Simulation summary

Within r²SCAN+rVV10, the band of the antisymmetric C-H stretch of CH3 bonded to N (the 3rd highest in wavenumber of 3 such; 2 modes per cell) at the reacting site after the step O-H* + Mo(NtBu)2(NMe2)2 → O-Mo(NtBu)2(NMe2)* + HNMe2 on α-cristobalite SiO2(101) with a single-silanol density of 4.9 nm⁻² (slab model with a cell area of 1.6 nm²) (remark: such values missed their lab check in r2SCAN+rVV10; the product may have lower forms) is found to have a position of the band's lowest-lying mode in the harmonic approximation of 3023 cm-1 and a ν̃_harm of the band's highest-wavenumber component of 3027 cm-1.